DFT results

r2SCAN run on MnAlSi (space group Pnma) finished: E_hull = 62 meV atom⁻¹, atomization energy per atom = 4.09 eV atom⁻¹, density = 5.14 g/cm3
r2SCAN run on Y-Pd-Au compound YPd₇Au₄ (space group P1̄, triclinic) finished: mean atomic volume = 16.5 Å^3/atom